Relaxed structures from a DFT study of interstitial Na at the perfect screw dislocation in ZnTe (F-43m)

They can include metastable forms and reference structures, such as a clean host or a free molecule. Learned potentials proposed many of the starting structures, and made any amorphous part.

The defect in the dipole's cell (NaTe288Zn288, charge -3), relaxed in r2SCAN:
577
Lattice="22.9788 -21.1906 2.1604 22.2197 21.1906 -2.162 0 0 17.2967" pbc="T T T"
Te 14.917 10.046 -0.88
Zn 32.443 11.077 -0.944
Zn 29.928 7.593 -0.769
Te 29.928 10.242 -0.765
Zn 17.428 10.905 -0.713
Te 17.441 13.533 -0.706
Te 19.95 6.541 -0.588
Te 27.451 6.647 -0.6
Zn 22.444 7.458 -0.552
Te 22.433 10.109 -0.612
Zn 24.925 11.024 -0.629
Te 24.916 13.679 -0.571
Zn 19.907 14.489 -0.574
Zn 27.402 14.596 -0.642
Te 19.898 17.13 -0.425
Zn 22.358 18.061 -0.372
Te 22.276 20.704 -0.068
Zn 17.654 0.356 0.021
Zn 43.985 0.394 -0.036
Te 15.207 -0.567 0.134
Zn 30.259 -3.036 0.381
Zn 32.185 0.695 0.444
Te 6.104 3.159 0.353
Zn 15.24 -3.18 0.559
Zn 8.553 4.109 0.636
Zn 38.676 3.809 0.689
Te 32.852 -7.473 0.799
Te 8.598 6.728 0.75
Zn 12.75 -6.662 1.002
Te 12.747 -4.029 0.989
Te 11.129 10.144 0.988
Zn 35.376 -6.657 1.146
Te 35.42 -4.04 1.109
Te 36.167 3.006 1.104
Zn 11.135 7.501 1.104
Zn 33.706 7.529 1.136
Te 33.71 10.188 1.179
Zn 13.651 10.969 1.238
Te 10.224 -7.46 1.298
Zn 35.805 0.308 1.335
Zn 37.933 -3.177 1.398
Te 13.688 2.937 1.394
Te 16.177 6.506 1.431
Te 31.178 6.767 1.376
Zn 28.676 11.092 1.422
Zn 16.185 14.413 1.442
Zn 31.235 4.127 1.463
Te 18.683 10.041 1.471
Te 26.187 10.17 1.526
Zn 21.171 10.967 1.548
Te 28.676 13.746 1.493
Zn 7.665 -3.075 1.57
Zn 16.183 3.848 1.613
Te 23.705 6.601 1.619
Zn 18.682 7.396 1.553
Zn 26.201 7.512 1.561
Te 21.169 13.615 1.586
Zn 23.65 14.537 1.608
Te 5.161 -3.939 1.685
Te 28.765 3.097 1.704
Te 21.25 3.029 1.782
Zn 23.738 3.948 1.781
Te 23.626 17.188 1.768
Te 7.417 -0.406 1.988
Zn 28.801 0.408 1.996
Te 26.296 -0.444 2.125
Zn 40.271 0.322 2.077
Zn 21.365 0.392 2.119
Zn 2.491 0.466 2.097
Te 37.97 -0.753 2.228
Te 18.904 -0.533 2.204
Zn 13.817 0.308 2.192
Te 21.6 -18.159 2.533
Zn 24.061 -17.217 2.49
Te 23.99 -4.004 2.474
Zn 18.98 -3.172 2.51
Zn 26.484 -3.068 2.483
Zn 9.678 0.701 2.452
Zn 4.831 4.044 2.531
Zn 24.02 -6.644 2.65
Te 24.059 -14.571 2.66
Zn 26.542 -13.641 2.7
Te 26.562 -10.998 2.741
Zn 21.518 -10.214 2.734
Te 21.527 -7.565 2.687
Te 16.501 -4.077 2.71
Te 31.632 -3.866 2.661
Te 40.046 2.945 2.74
Zn 19.002 -13.79 2.769
Te 19.029 -11.128 2.835
Te 29.08 -7.432 2.759
Zn 16.514 -6.716 2.84
Zn 32.164 0.803 2.789
Te 9.864 3.26 2.828
Te 16.513 -14.692 2.94
Zn 29.06 -10.071 2.856
Zn 31.597 -6.505 2.897
Zn 14.01 -10.21 3.088
Te 14.012 -7.561 3.126
Zn 11.506 -3.082 3.183
Zn 34.197 -3.057 3.217
Te 36.642 -7.592 3.342
Zn 34.947 4.009 3.278
Te 12.4 6.576 3.325
Te 34.972 6.667 3.27
Te 11.644 -0.487 3.435
Zn 12.444 3.926 3.443
Te 14.909 10.063 3.437
Zn 32.442 11.077 3.371
Zn 8.963 -6.56 3.501
Te 34.373 -0.458 3.493
Te 39.178 -4.171 3.63
Te 32.435 3.318 3.638
Zn 14.921 7.42 3.551
Zn 29.935 7.578 3.57
Te 29.931 10.231 3.565
Zn 17.422 10.914 3.616
Te 17.43 13.547 3.625
Te 8.976 -3.901 3.661
Te 19.952 6.539 3.736
Te 27.452 6.644 3.717
Te 22.436 10.108 3.713
Zn 24.927 11.023 3.697
Zn 27.405 14.597 3.68
Te 17.486 2.98 3.835
Zn 27.502 3.978 3.836
Zn 22.444 7.457 3.771
Te 24.92 13.677 3.753
Zn 19.905 14.483 3.751
Zn 41.599 -3.179 3.914
Zn 3.878 -3.076 3.888
Zn 19.976 3.892 3.913
Te 19.892 17.127 3.9
Te 24.997 3.085 3.957
Zn 22.354 18.061 3.956
Te 41.579 -0.534 4.234
Te 3.737 -0.431 4.226
Te 30.115 -0.353 4.198
Zn 6.164 0.546 4.207
Te 22.6 -0.492 4.308
Zn 17.653 0.355 4.341
Zn 25.064 0.441 4.253
Zn 44.004 0.399 4.296
Te 22.259 20.702 4.277
Te 15.206 -0.567 4.455
Te 25.351 -18.09 4.621
Zn 22.725 -3.129 4.61
Zn 20.285 -17.296 4.743
Te 20.241 -4.048 4.685
Te 27.785 -3.924 4.684
Zn 30.286 -2.951 4.701
Te 6.103 3.159 4.679
Zn 22.777 -13.715 4.835
Te 25.3 -7.495 4.826
Zn 20.266 -6.691 4.846
Te 20.295 -14.639 4.904
Te 27.816 -14.51 4.862
Te 22.796 -11.065 4.891
Zn 25.288 -10.139 4.894
Zn 27.801 -6.561 4.888
Zn 15.24 -3.181 4.88
Zn 30.302 -13.597 5.048
Te 30.32 -10.964 5.044
Zn 17.774 -10.237 5.014
Te 17.777 -7.59 4.99
Zn 38.704 3.808 4.989
Zn 8.553 4.107 4.961
Zn 15.267 -13.754 5.141
Te 32.844 -7.483 5.123
Te 8.597 6.727 5.076
Te 15.276 -11.096 5.219
Zn 32.842 -10.123 5.262
Zn 12.751 -6.663 5.322
Te 12.747 -4.029 5.311
Te 11.127 10.143 5.314
Te 35.395 -4.064 5.434
Te 36.155 3.082 5.429
Zn 11.135 7.5 5.429
Zn 35.369 -6.69 5.464
Zn 35.628 0.471 5.52
Zn 33.693 7.547 5.458
Te 33.703 10.201 5.502
Te 10.224 -7.46 5.619
Zn 13.649 10.971 5.565
Zn 37.912 -3.291 5.748
Te 13.687 2.937 5.717
Te 31.181 6.731 5.719
Zn 28.675 11.096 5.743
Zn 31.197 4.073 5.836
Te 16.175 6.508 5.75
Te 18.684 10.039 5.79
Te 26.189 10.165 5.849
Te 28.678 13.749 5.816
Zn 16.159 14.44 5.761
Zn 7.668 -3.075 5.894
Zn 16.181 3.849 5.934
Te 23.705 6.601 5.943
Zn 18.681 7.394 5.874
Zn 26.203 7.505 5.882
Zn 21.172 10.964 5.87
Te 21.171 13.613 5.908
Zn 23.653 14.534 5.93
Te 5.163 -3.939 6.008
Te 28.717 3.14 6.031
Te 37.963 -0.673 6.124
Te 21.252 3.03 6.106
Zn 23.743 3.95 6.102
Te 23.63 17.184 6.089
Te 7.419 -0.407 6.312
Zn 28.801 0.486 6.279
Te 26.317 -0.434 6.429
Zn 21.356 0.394 6.44
Zn 40.345 0.381 6.441
Zn 2.479 0.464 6.432
Te 18.897 -0.533 6.527
Zn 13.818 0.307 6.514
Zn 24.072 -17.214 6.812
Te 23.995 -3.998 6.795
Zn 18.98 -3.172 6.835
Zn 26.488 -3.062 6.801
Zn 9.681 0.7 6.775
Te 21.611 -18.154 6.853
Zn 4.828 4.042 6.858
Te 24.065 -14.568 6.982
Zn 26.546 -13.641 7.023
Te 21.53 -7.561 7.01
Zn 24.022 -6.639 6.972
Te 16.5 -4.075 7.034
Te 31.6 -3.891 6.992
Zn 19.004 -13.786 7.093
Te 26.562 -10.999 7.064
Zn 21.521 -10.211 7.058
Te 29.074 -7.438 7.084
Te 40.052 2.977 7.069
Te 19.031 -11.124 7.159
Zn 29.059 -10.076 7.179
Zn 16.514 -6.713 7.164
Zn 31.594 -6.531 7.23
Te 9.864 3.259 7.153
Te 16.514 -14.69 7.262
Zn 14.008 -10.203 7.413
Te 14.011 -7.556 7.45
Zn 11.507 -3.083 7.506
Zn 34.128 -3.094 7.519
Te 12.399 6.574 7.65
Te 34.952 6.684 7.588
Te 36.625 -7.584 7.674
Te 34.327 -0.47 7.714
Zn 34.899 4.036 7.653
Zn 32.444 11.079 7.702
Zn 8.966 -6.563 7.824
Te 11.645 -0.488 7.759
Zn 12.444 3.925 7.768
Te 14.91 10.059 7.757
Te 32.426 3.154 7.946
Zn 14.922 7.415 7.873
Zn 29.93 7.595 7.886
Te 29.93 10.242 7.887
Zn 17.421 10.916 7.928
Te 17.427 13.551 7.928
Te 39.135 -4.123 7.988
Te 8.978 -3.902 7.984
Te 27.45 6.654 8.047
Te 22.436 10.108 8.036
Zn 24.928 11.021 8.018
Zn 27.406 14.594 8.005
Te 19.951 6.539 8.058
Zn 22.444 7.457 8.095
Te 24.921 13.676 8.076
Zn 19.904 14.482 8.07
Zn 41.593 -3.192 8.23
Zn 3.882 -3.079 8.21
Te 17.485 2.981 8.157
Zn 19.974 3.893 8.234
Zn 27.493 3.992 8.203
Te 19.892 17.125 8.216
Te 24.992 3.088 8.285
Zn 22.356 18.057 8.272
Zn 36.877 -0.508 8.438
Te 3.741 -0.433 8.55
Te 29.978 -0.449 8.475
Zn 6.167 0.544 8.531
Te 41.512 -0.556 8.594
Te 22.597 -0.491 8.622
Zn 25.061 0.444 8.555
Zn 43.953 0.397 8.631
Te 22.255 20.698 8.585
Zn 17.651 0.356 8.666
Te 15.205 -0.567 8.78
Te 25.347 -18.092 8.949
Zn 22.727 -3.128 8.934
Te 20.242 -4.047 9.008
Te 27.749 -3.953 9.012
Te 6.102 3.157 9.005
Zn 20.301 -17.289 9.059
Zn 30.254 -3.035 9.065
Te 20.303 -14.633 9.225
Te 27.813 -14.512 9.188
Zn 22.784 -13.715 9.157
Te 22.795 -11.067 9.215
Zn 25.285 -10.147 9.218
Te 25.288 -7.506 9.151
Zn 20.268 -6.69 9.17
Zn 27.785 -6.585 9.217
Zn 15.24 -3.18 9.206
Zn 32.282 0.694 9.205
Zn 17.773 -10.236 9.337
Te 17.777 -7.588 9.314
Zn 38.724 3.908 9.345
Zn 8.552 4.105 9.286
Zn 30.299 -13.599 9.373
Te 30.317 -10.966 9.369
Te 8.596 6.724 9.401
Zn 15.257 -13.757 9.464
Te 15.273 -11.095 9.54
Te 32.838 -7.489 9.456
Zn 32.84 -10.129 9.591
Zn 12.751 -6.661 9.649
Te 12.747 -4.028 9.637
Te 11.125 10.137 9.641
Te 36.239 3.155 9.689
Zn 35.355 -6.668 9.801
Te 35.373 -4.035 9.768
Zn 11.133 7.496 9.755
Zn 33.701 7.544 9.796
Te 33.707 10.2 9.833
Te 10.225 -7.458 9.946
Zn 13.647 10.964 9.884
Te 13.688 2.937 10.042
Te 31.182 6.748 10.026
Zn 31.242 4.106 10.112
Te 16.175 6.508 10.074
Te 18.68 10.042 10.108
Zn 28.676 11.095 10.071
Te 28.677 13.748 10.143
Zn 16.168 14.401 10.085
Zn 37.906 -3.247 10.166
Zn 7.67 -3.078 10.217
Zn 18.68 7.397 10.196
Zn 26.198 7.515 10.209
Te 26.187 10.172 10.175
Zn 21.169 10.965 10.193
Te 21.169 13.613 10.229
Te 5.165 -3.941 10.331
Te 28.751 3.111 10.347
Zn 16.183 3.849 10.259
Te 23.703 6.602 10.268
Zn 23.651 14.534 10.252
Te 21.246 3.029 10.429
Zn 23.733 3.95 10.427
Te 23.63 17.184 10.408
Te 7.423 -0.409 10.634
Zn 28.731 0.429 10.602
Na 34.999 0.62 10.649
Te 26.258 -0.449 10.75
Zn 2.475 0.462 10.748
Te 37.781 -0.701 10.8
Te 18.898 -0.533 10.849
Zn 13.82 0.307 10.841
Zn 40.188 0.311 10.782
Zn 21.358 0.393 10.761
Zn 24.06 -17.223 11.139
Te 23.988 -4.002 11.123
Zn 26.481 -3.071 11.138
Zn 9.683 0.699 11.1
Te 21.594 -18.159 11.183
Zn 18.979 -3.172 11.158
Zn 4.824 4.039 11.182
Te 24.056 -14.576 11.309
Zn 26.538 -13.649 11.349
Te 21.531 -7.555 11.336
Zn 24.023 -6.64 11.301
Te 31.593 -3.913 11.31
Zn 19.035 -13.753 11.417
Te 26.554 -11.007 11.39
Zn 21.531 -10.2 11.384
Te 29.059 -7.452 11.413
Te 16.501 -4.075 11.358
Te 40.031 2.944 11.39
Te 19.043 -11.101 11.483
Zn 29.05 -10.087 11.507
Zn 16.514 -6.714 11.489
Te 9.864 3.258 11.477
Te 16.547 -14.622 11.586
Zn 31.572 -6.542 11.559
Zn 32.218 0.68 11.577
Zn 14.011 -10.205 11.738
Te 14.012 -7.557 11.775
Zn 11.508 -3.083 11.832
Zn 34.169 -3.138 11.928
Zn 34.983 4.039 11.895
Te 34.971 6.686 11.93
Te 36.627 -7.596 11.993
Te 12.399 6.572 11.975
Zn 32.444 11.072 12.032
Te 11.648 -0.489 12.085
Zn 12.444 3.924 12.093
Te 14.909 10.056 12.082
Zn 8.966 -6.564 12.152
Zn 14.921 7.415 12.197
Zn 29.935 7.578 12.212
Te 29.93 10.231 12.212
Te 39.173 -4.176 12.31
Te 8.978 -3.903 12.31
Te 32.461 3.273 12.269
Zn 17.422 10.907 12.256
Zn 24.924 11.023 12.346
Te 17.433 13.537 12.259
Zn 27.402 14.598 12.328
Te 19.95 6.54 12.382
Te 27.449 6.649 12.365
Zn 22.443 7.457 12.421
Te 22.433 10.109 12.36
Te 24.917 13.678 12.401
Zn 19.905 14.484 12.393
Zn 3.881 -3.079 12.531
Te 17.487 2.98 12.483
Zn 27.491 3.985 12.487
Te 19.901 17.125 12.54
Zn 41.604 -3.183 12.556
Te 24.989 3.087 12.603
Zn 19.976 3.893 12.562
Zn 22.36 18.059 12.595
Te 30.004 -0.356 12.79
Te 41.521 -0.551 12.889
Te 3.741 -0.433 12.866
Zn 25.044 0.444 12.89
Zn 43.954 0.392 12.939
Zn 6.167 0.544 12.851
Te 22.265 20.701 12.896
Te 33.882 -0.807 12.97
Te 22.585 -0.494 12.951
Zn 17.656 0.355 12.992
Te 15.208 -0.568 13.106
Te 25.343 -18.095 13.274
Te 20.238 -4.048 13.334
Te 27.784 -3.923 13.336
Zn 22.721 -3.13 13.26
Te 6.101 3.156 13.327
Zn 20.278 -17.307 13.397
Zn 30.296 -2.949 13.361
Te 27.81 -14.515 13.512
Zn 22.776 -13.72 13.487
Te 22.796 -11.069 13.541
Zn 25.286 -10.141 13.545
Te 25.297 -7.498 13.477
Zn 20.266 -6.69 13.497
Zn 27.796 -6.559 13.545
Zn 15.241 -3.182 13.531
Te 20.294 -14.646 13.553
Te 17.776 -7.587 13.641
Zn 8.551 4.105 13.61
Zn 30.297 -13.603 13.699
Te 30.315 -10.972 13.694
Zn 17.776 -10.233 13.666
Zn 38.676 3.793 13.658
Te 8.595 6.723 13.725
Zn 15.271 -13.744 13.798
Te 32.846 -7.494 13.778
Te 15.277 -11.088 13.871
Zn 32.836 -10.127 13.916
Zn 12.751 -6.665 13.974
Te 12.748 -4.031 13.962
Te 36.147 3.017 14.049
Te 11.127 10.137 13.966
Te 35.423 -4.12 14.14
Zn 11.132 7.497 14.079
Zn 33.7 7.528 14.133
Zn 35.386 -6.721 14.157
Te 33.705 10.187 14.162
Zn 13.655 10.945 14.224
Te 10.224 -7.463 14.273
Zn 37.906 -3.219 14.416
Zn 35.731 0.373 14.371
Te 13.688 2.936 14.366
Te 16.175 6.507 14.399
Te 31.18 6.73 14.358
Te 18.683 10.038 14.436
Zn 28.672 11.097 14.39
Zn 16.184 14.413 14.418
Zn 7.668 -3.077 14.542
Zn 31.208 4.075 14.454
Zn 18.681 7.394 14.522
Zn 26.202 7.505 14.534
Te 26.186 10.166 14.499
Zn 21.169 10.968 14.519
Te 28.675 13.75 14.465
Zn 16.183 3.848 14.583
Te 23.704 6.601 14.593
Te 21.168 13.616 14.555
Zn 23.649 14.538 14.577
Te 5.162 -3.939 14.655
Te 28.717 3.147 14.67
Te 23.629 17.188 14.736
Te 21.253 3.031 14.757
Zn 23.744 3.948 14.756
Zn 28.747 0.496 14.903
Te 7.421 -0.408 14.957
Te 26.278 -0.439 15.068
Zn 40.207 0.322 15.086
Zn 21.363 0.394 15.096
Zn 2.482 0.464 15.066
Te 37.896 -0.763 15.16
Te 18.902 -0.532 15.179
Zn 13.82 0.307 15.164
Te 23.99 -4.002 15.445
Zn 26.485 -3.066 15.45
Zn 9.682 0.698 15.423
Te 21.594 -18.163 15.51
Zn 24.057 -17.222 15.465
Zn 18.979 -3.172 15.486
Zn 4.827 4.044 15.505
Te 24.059 -14.575 15.634
Zn 24.017 -6.643 15.622
Te 31.642 -3.859 15.629
Zn 18.998 -13.796 15.743
Zn 26.541 -13.643 15.673
Te 26.562 -11 15.714
Zn 21.517 -10.216 15.707
Te 21.526 -7.566 15.659
Te 29.083 -7.43 15.732
Te 16.5 -4.076 15.684
Te 40.027 2.943 15.724
Te 19.028 -11.133 15.807
Zn 29.059 -10.068 15.827
Zn 16.512 -6.715 15.816
Te 9.865 3.257 15.801
Te 16.508 -14.703 15.911
Zn 31.604 -6.495 15.871
Zn 14.007 -10.208 16.068
Te 14.01 -7.56 16.102
Zn 11.506 -3.084 16.156
Zn 34.194 -2.99 16.21
Te 34.959 6.61 16.249
Te 36.651 -7.622 16.342
Zn 34.897 3.934 16.286
Te 12.4 6.571 16.299
Te 11.647 -0.489 16.407
Zn 12.444 3.923 16.417
Zn 8.964 -6.562 16.475
Zn 14.924 7.407 16.526
Te 39.184 -4.172 16.609
Te 8.976 -3.902 16.635
Te 34.34 -0.391 16.61
Te 32.393 3.176 16.583
Te 17.486 2.982 16.807
Zn 41.604 -3.183 16.881
Zn 3.881 -3.077 16.858
Te 25 3.085 16.937
Zn 19.976 3.894 16.885
Zn 27.504 3.982 16.856
Te 29.896 -0.472 17.087
Te 41.565 -0.547 17.192
Te 3.742 -0.431 17.189
Zn 25.079 0.44 17.226
Zn 6.168 0.546 17.175
Te 22.608 -0.491 17.28
Te 25.347 -18.092 17.596
Zn 22.726 -3.129 17.584
Zn 20.27 -17.307 17.72
Te 20.241 -4.051 17.658
Te 27.752 -3.96 17.659
Te 27.814 -14.509 17.836
Zn 22.771 -13.723 17.809
Te 25.286 -7.511 17.799
Zn 20.264 -6.695 17.819
Te 20.29 -14.648 17.877
Te 22.79 -11.074 17.864
Zn 25.28 -10.151 17.867
Zn 27.784 -6.588 17.862
Zn 30.3 -13.593 18.021
Te 30.321 -10.96 18.016
Zn 17.766 -10.248 17.987
Te 17.774 -7.598 17.963
Zn 15.249 -13.781 18.117
Te 15.269 -11.117 18.192
Zn 32.842 -10.112 18.235
